formula, symmetry, case, theory, remark, result
orthorhombic FeSb, "Cmcm, No. 63", +1% biaxial strain in the (001) plane, PET-OMat-S (machine-learned potential), -, E_strain 1.579 meV/atom; mean biaxial stress (tension positive) 1.400 GPa
orthorhombic FeNi3, "Pmmn, No. 59", +3% shear strain between [100] and [001], MACE-MPA-0 (machine-learned potential), -, E_strain 2.362 meV/atom; σ_shear 2.251 GPa
monoclinic Al2InO6Sc, "P2_1/c, No. 14", -1% biaxial strain in the (001) plane, GGA-PBE, -, E_strain 1.803 meV/atom; mean biaxial stress (tension positive) -2.613 GPa
2H-CuO2Sc, -, -1% biaxial strain in the (0001) plane, GGA-PBE, -, E_strain 2.069 meV/atom; mean biaxial stress (tension positive) -2.267 GPa
tetragonal ordered Hf0.5Ti0.5N, "P4/mmm, No. 123", +1.5% biaxial strain in the (001) plane, PET-OMat-S (machine-learned potential), -, E_strain 8.512 meV/atom; mean biaxial stress (tension positive) 8.168 GPa
cubic SrTiO3, Pm-3m, "-1.5% uniaxial strain along [001], other dimensions held", rigid-ion Morse (force field), -, E_strain 2.276 meV/atom; uniaxial stress (tension positive) -4.133 GPa
chalcopyrite Sb2SnZn, -, -1.2% biaxial strain in the (001) plane, SevenNet-0 (machine-learned potential), -, E_strain 0.989 meV/atom; mean biaxial stress (tension positive) -0.406 GPa
tetragonal Mg2N4SiSn, "I-4, No. 82", -1.5% biaxial strain in the (100) plane, GGA-PBE, -, E_strain 4.003 meV/atom; mean biaxial stress (tension positive) -3.403 GPa
monoclinic CoFe4Ni4Pt, "Pm, No. 6", +3% biaxial strain in the (001) plane, MACE-MPA-0 (machine-learned potential), -, E_strain 22.28 meV/atom; mean biaxial stress (tension positive) 9.224 GPa
tetragonal Ba2O6SnTi, "P4/mmm, No. 123", "+4.5% biaxial strain in the (001) plane, other dimensions held", rigid-ion Morse (force field), -, E_strain 51.74 meV/atom; mean biaxial stress (tension positive) 12.12 GPa
MoSi2-type Hf2Cu, I4/mmm, +1.6% biaxial strain in the (001) plane, SevenNet-l3i5 (machine-learned potential), -, E_strain 3.517 meV/atom; mean biaxial stress (tension positive) 1.837 GPa
monoclinic ordered Hf0.25Ti0.75O2, "C2/m, No. 12", +1.5% uniaxial strain along [010], PET-MAD-S 1.6 (machine-learned potential), -, E_strain 2.743 meV/atom; uniaxial stress (tension positive) 5.344 GPa
orthorhombic PdPtSi2Ti2, "Pmn2_1, No. 31", "+3% biaxial strain in the (100) plane, other dimensions held", r²SCAN, -, E_strain 32.62 meV/atom; mean biaxial stress (tension positive) 11.27 GPa
MgCd2Zn3O6, Cm, -3% uniaxial strain along [001], GGA-PBEsol, -, E_strain 2.965 meV/atom; uniaxial stress (tension positive) -2.229 GPa
trigonal CNbTa, "P3m1, No. 156", -1.5% biaxial strain in the (0001) plane, PET-MAD-S 1.6 (machine-learned potential), -, E_strain 8.478 meV/atom; mean biaxial stress (tension positive) -6.615 GPa
β-Si3N4, P63/m, -1.5% biaxial strain in the (0001) plane, GFN1-xTB (tight binding), -, E_strain 6.604 meV/atom; mean biaxial stress (tension positive) -6.306 GPa
ilmenite-type AsLiO3, "R-3, No. 148", -0.8% biaxial strain in the (0001) plane, PET-OMAD-S (machine-learned potential), -, E_strain 1.599 meV/atom; mean biaxial stress (tension positive) -3.288 GPa
phenacite-type Ge3N4, -, +2.25% uniaxial strain along [1-100], LDA, -, E_strain 3.912 meV/atom; uniaxial stress (tension positive) 4.734 GPa
cubic CaO4Rh2, "Fd-3m, No. 227", +3% uniaxial strain along [111], SevenNet-l3i5 (machine-learned potential), -, E_strain 4.454 meV/atom; uniaxial stress (tension positive) 3.727 GPa
monoclinic N2OSiTi, "Cc, No. 9", +0.5% uniaxial strain along [001], SevenNet-0 (machine-learned potential), -, E_strain 0.139 meV/atom; uniaxial stress (tension positive) 0.607 GPa
α-O3W, "P4/ncc, No. 130", "+3.6% biaxial strain in the (001) plane, other dimensions held", MACE-MPA-0 (machine-learned potential), -, E_strain 48.27 meV/atom; mean biaxial stress (tension positive) 15.40 GPa
PtCoNi2Si4, Pm, "+1.6% uniaxial strain along [010], other dimensions held", GFN1-xTB (tight binding), doubtful: it relaxed to a cell whose proportions differ from the given one's by over 8%, E_strain 1.762 meV/atom; uniaxial stress (tension positive) 2.293 GPa
Ti5Co11, P4mm, +0.8% biaxial strain in the (100) plane, MEAM (force field), -, E_strain 0.966 meV/atom; mean biaxial stress (tension positive) 1.599 GPa
CuPt-ordered Ga0.5Al0.5As, -, "+3.6% uniaxial strain along [0001], other dimensions held", PET-OMAD-S (machine-learned potential), -, E_strain 11.57 meV/atom; uniaxial stress (tension positive) 4.369 GPa